First-principles data

r2SCAN+rVV10 with HSE06 band edges run on AgAlS₂(101) grown on SrTiO₃(110) finished: valence-band edge of AgAlS₂ above that of SrTiO₃ = 1.14 eV, conduction-band edge of AgAlS₂ above that of SrTiO₃ = 0.998 eV
r2SCAN+rVV10 with HSE06 band edges run on KNdTe₂(101̄4) grown on Si(110) (remark: 4f levels left out) finished: valence-band edge of KNdTe₂ above that of Si = -0.0503 eV, conduction-band edge of KNdTe₂ above that of Si = 0.423 eV
r2SCAN+rVV10 with HSE06 band edges run on PbSe(110) grown on ScAlO₃(001) finished: valence-band edge of PbSe above that of ScAlO₃ = 2.77 eV, conduction-band edge of PbSe above that of ScAlO₃ = -3.46 eV
r2SCAN+rVV10 with HSE06 band edges run on Nb₂AlC(0001) deposited on Sb₂Se₃(101) (remark: this method failed a lab check: a barrier's change between two metals on one substrate) finished: Schottky barrier height for electrons = 0.895 eV, Schottky barrier height for holes = 0.446 eV
r2SCAN+rVV10 run on film of LiGa(111) on Mo(111) finished: W_sep = 3.44 J m⁻², smallest cross-interface atomic separation = 2.60 Å, contact potential difference = -0.773 eV
r2SCAN+rVV10 run on P6/mmm MgB2(10-11) on I4/mcm CoSn2(110), fit 3 finished: W_sep = 1.74 J m⁻², smallest cross-interface atomic separation = 1.95 Å, contact potential difference = -0.926 eV
r2SCAN+rVV10 run on Tl(0001) on TiO2(001) (brookite structure) (remark: this method failed a lab check: a work of adhesion's change between two substrates) finished: W_sep = 0.520 J m⁻², adhesion energy Wad (capped at twice the metal's surface energy) = 0.524 J m⁻², contact angle = 83.3 °
r2SCAN+rVV10 with HSE06 band edges run on Pnnm RuAs2(010) on F-43m AlP(110) finished: valence-band edge of RuAs₂ above that of AlP = 0.133 eV, conduction-band edge of RuAs₂ above that of AlP = -1.13 eV
r2SCAN+rVV10 with HSE06 band edges run on GaS/phosphorene vdW heterojunction (remark: this method failed a lab check: barrier for holes) finished: valence-band edge of phosphorene above that of GaS = 1.42 eV
r2SCAN+rVV10 run on TiAl(101) on Hf-ended SrHfO3(010) (orthorhombic perovskite structure) finished: vertical distance across the interface = 1.92 Å
r2SCAN+rVV10 run on Fm-3m Ag(110) on Fdd2 Ag2O3(010) finished: smallest cross-interface atomic separation = 2.05 Å, interface dipole barrier = -2.15 eV
r2SCAN with hybrid band edges run on Al₀.₅Zr₀.₅O₁.₀₇N₀.₄₆/GaN gate stack (remark: a learned potential made the glass) finished: valence-band edge of GaN above that of Al₀.₅Zr₀.₅O₁.₀₇N₀.₄₆ = 0.116 eV
r2SCAN+rVV10 with HSE06 band edges run on P63/mmc Nb2GaC(0001) on R-3c Al2O3(0001) (remark: this method failed a lab check: a barrier's change between two metals on one substrate) finished: Schottky barrier height for electrons = 3.74 eV, Schottky barrier height for holes = 4.45 eV
r2SCAN+rVV10 run on film of SrY₂O₄(001) on AlF₃(112̄0) finished: W_sep = 1.58 J m⁻², smallest cross-interface atomic separation = 1.79 Å, interface dipole barrier = -2.91 eV
r2SCAN+rVV10 run on film of Cu₆Sn₅(100) on cubic CdS(110) finished: smallest cross-interface atomic separation = 2.27 Å, interface dipole barrier = -0.156 eV
r2SCAN+rVV10 run on film of PdTe(101̄0) on AuSn(101̄0) finished: W_sep = 1.56 J m⁻², smallest cross-interface atomic separation = 2.74 Å, contact potential difference = 0.600 eV